Within PW91, orthorhombic TlGaTeSe (Ima2) (remark: doubtful: the gap is so narrow that the bands may be inverted) is found to have an electron band mass of 0.37 mₑ. $\mathrm{As_{P}}$ in tetragonal barium manganese phosphide BaMn$_2$P$_2$ (I4/mmm) (1 in 10) was studied in HSE06, where its total spin moment m$_s$ of the cell equals 24.14 μ_B and its largest on-site spin moment equals 2.877 μ_B. Within WC, $\mathrm{S_{N}}$ in tetragonal LaNiBN (P4/nmm) (25% S) is found to have a mean density of states in a window of roughly ±0.4 eV centred on E$_F$ of 0.419 states/eV per atom. Within SevenNet-l3i5 (machine-learned potential), orthorhombic vanadium niobium tantalum carbide V$_2$NbTa$_2$C$_5$ (Immm) is found to have an isotropic shear modulus μ (Hill approximation) of 156.4 GPa, an E$_{Hill}$ of 399.7 GPa, a Poisson's ratio (Hill) of 0.278, a speed of sound (longitudinal, polycrystalline) of 7.241 km s⁻¹, a transverse elastic wave velocity in the polycrystal of 4.018 km s⁻¹ and a Debye temperature derived from elastic moduli of 607.2 K. Within PBE+D3(BJ), $\mathrm{Al_{Ga}}$[0] in tetragonal ordered Al$_{0.5}$Ga$_{0.5}$P (P$\bar{4}$m2) (32-atom cell, from the pure elements) (remark: doubtful: it includes the strain energy of another functional's geometry) is found to have a formation energy E$_f$ of -0.35 eV. the (010) orthorhombic intermetallic CoFe surface (Cmmm) (16.0 Å film) was studied in PBEsol, where its nearest-neighbor distance averaged over all atoms equals 2.405 angstrom, its slab thickness between the outermost nuclei equals 14.11 angstrom and its minimum interatomic distance equals 2.357 angstrom. rhombohedral Cd₂AsBr (R3m, rhombohedral) was studied in PBE+D3(BJ) (remark: without LO-TO splitting), where its highest optical phonon frequency at Γ equals 207 cm^-1. the (11$\bar{2}$0) delta-tungsten mononitride surface (5.7 Å film) was studied in r2SCAN (remark: doubtful), where its mean density of states in a window of roughly ±0.2 eV centred on E$_F$ equals 0.216 states/eV per atom. A sheet of Sn2RhVTe6 was studied in optB88-vdW, where its magnetic moment equals 0.20 μB/atom. As substituting for Ge in PbGe (F-43m) (1 in 16) was studied in PBE, where its energy of substitution equals -0.24 eV. A sheet of NbS2Cl2 (C2/m) (1 layer) was studied in LDA, where its EA equals 4.26 eV. C substituting for N (site 2 of 3) in B4N3P (Cm) (1 in 12) was studied in PBE, where its energy of substitution equals 0.96 eV.